Computed values

0.25 ML O(hcp)/Ru(0001)-(2×2), surface Ru atom (bonded to 9 Ru, and to Cl and Ti of the adsorbate; 1.2 Å below the adsorbate-free surface's top heavy atom) beside intact adsorbed TiCl4, coverage 0.99 per nm² by r2SCAN ΔSCF on r2SCAN+rVV10 geometries (remark: its lab check passed, but had no case like this; partly dissociated, with a bond stretched by over 18%; at best metastable, as a reacted form is lower; a bond of the surface opens) → Ru 3d5/2 core-level binding energy relative to EF (calibrated against one experimental peak) 279.79 eV, Ru 3d5/2 core-level shift with respect to the substrate line -0.21 eV, initial-state Ru 3d5/2 chemical shift referenced to the substrate signal -0.20 eV, final-state contribution to the Ru 3d5/2 core-level shift relative to the substrate peak -0.01 eV
bare RuAl(110), surface Ru atom (bonded to 6 Al and 4 Ru, and to Cl of the adsorbate; 0.1 Å above the adsorbate-free surface's top heavy atom; one of 2 alike) beside intact adsorbed SiMeCl3, coverage 1.00 per nm² by r2SCAN ΔSCF on r2SCAN+rVV10 geometries (remark: its lab check passed, but had no case like this; its calibration, in a metal, may not carry over; at best metastable, as a reacted form is lower) → Ru 3d5/2 core-level binding energy relative to EF (calibrated against one experimental peak) 278.66 eV